Computed values

crystal	system	method	remark	quadrupole coupling C_Q of ¹⁷O [MHz]	field-gradient asymmetry η
amorphous InGaZnO4	O atom (bonded to 1 In, 1 Ga and 1 Zn; 3.06 Å from the defect) at interstitial H (charge -1; as H on metal; nearest metals Zn at 1.7 Å, Zn at 1.7 Å, Ga at 2.8 Å, Zn at 3.4 Å and Ga at 3.5 Å)	DFT (r2SCAN)	such values missed their lab check; a learned potential made the glass; usually not the lowest form at this charge; includes a lasting rearrangement of the glass	5.59	0.40